{"formula": "tetragonal MgZn₂MnS₄", "sg": "I4̄2m", "xc": "r²SCAN", "energy above the convex hull [meV atom⁻¹]": 30, "atomization energy per atom [eV/atom]": 3.62, "ρ [g/cm3]": 3.36}
{"formula": "tetragonal GdRh₂B₂C", "sg": "I4/mmm", "xc": "r²SCAN", "shear modulus of elasticity [GPa]": 58.8, "Young's modulus [GPa]": 162, "Poisson's coefficient ν": 0.37, "ρ [g/cm3]": 8.88, "bulk modulus (K) [GPa]": 211, "universal anisotropy": 1.8}